DFT results

| Formula | System | Method | Remark | Result |
|---|---|---|---|---|
| polar orthorhombic (Pca21) HfO2 with Al on 12.5% of the cation sites, Ce on 6.25% of the cation sites and compensating vacancies on 3.12% of the O sites | stress-free, one quasi-random Hf26Al4Ce2O62 cell, single domain, axis 1 the long one and 3 along the polarization as counted from fluorite | DFT (PBEsol) | not checked against measurements; uncertain, as one strain is very soft | d33 -9.2 pm/V; d31 1.7 pm/V; d32 -2.8 pm/V; d15 1.6 pm/V; d24 15.4 pm/V |
| ZrO2:(La,F) in the polar Pca2₁ phase, 6.25% cation-site La and 3.12% anion-site F | stress-free, one quasi-random Zr30La2O62F2 cell, single domain, axis 1 the long one and 3 along the polarization as counted from fluorite | DFT-LDA | not checked against measurements | d33 -3.9 pm/V; d31 -1.0 pm/V; d32 -2.0 pm/V; d15 -1.8 pm/V; d24 10.6 pm/V; d33,f of a substrate-clamped film along the c axis -4.97 pm/V |
| wurtzite GaN co-doped with Ca (8.33% of cation sites) and Ti (8.33% of cation sites) | stress-free, one quasi-random Ga40Ca4Ti4N48 cell, single domain | DFT-LDA | the same calculation in r2SCAN+rVV10 missed its lab check | d33 5.5 pm/V; d31 -2.2 pm/V; d15 -4.0 pm/V; d33,f of a substrate-clamped film along the c axis 3.87 pm/V |
| wurtzite ZnO:In with 12.5% cation-site substitution and 6.25% of cation sites vacant for charge compensation | stress-free, one quasi-random Zn39In6O48 cell, single domain | hybrid DFT (HSE06) | the same calculation in r2SCAN+rVV10 missed its lab check | d33 14.6 pm/V; d31 -5.8 pm/V; d15 -8.5 pm/V; d33,f of a substrate-clamped film along the c axis 8.46 pm/V |